Cs4BiVCl12 (R-3m); MACE-MPA-0 (machine-learned potential); elastic constant C44 4.01 GPa
ordered Sn0.2Si0.8C (P3m1); PBEsol; formation energy 0.09 eV/atom
ordered PbS0.5Se0.5 (P4/mmm), at 2 GPa; PBEsol; volume 26.2 Å³/atom
ordered Ga0.75Al0.25P (Pmm2), -3% uniaxial strain along [001], other dimensions held; PET-OMat-S (machine-learned potential); energy relative to the unstrained cell 7.306 meV/atom; uniaxial stress, positive in tension -3.751 GPa
Pb2HfRuO6 (P4mm), at 10 GPa; RPBE; density of states within about 0.2 eV of the Fermi level 0.346 states/eV per atom; spin polarisation near the Fermi level -16.51 %; largest spin moment on one atom 1.004 μB
Hf3CN2 (C2/m); PET-MAD-S 1.6 (machine-learned potential); lowest optical phonon at the zone centre (negative if imaginary) 99.17 cm⁻¹
EuZnP (P6_3/mmc); PBE+U; largest spin moment on one atom 6.740 μB
SnSSe, sheet; HSE06 (remark: doubtful); electron affinity 5.27 eV
ScBi2FeO6 (R3), +3% biaxial strain in the (0001) plane, other dimensions held; PBEsol; magnetic moment 0.50 μB/atom
Ba2Mn2NiF10 (C2/m); r2SCAN; largest spin moment on one atom 4.610 μB
ordered Mo0.25W0.75S2 (Imm2), -0.8% biaxial strain in the (001) plane; GFN1-xTB (tight binding); volume 16.9 Å³/atom
In3Ga4P7 (R3m), -1.5% biaxial strain in the (0001) plane; PBE; calculated band gap 0.84 eV